Computed values

Task: estimate the DFT-r2SCAN result for ZrN in Fm3̄m (under [111] uniaxial compressive stress) (remark: not checked against measurements).
Answer: ideal strength in compression (first peak of true stress vs. strain) 55.3 GPa, engineering compression strain ε_peak corresponding to the peak stress 20 % and normalised ideal strength σid/E 0.169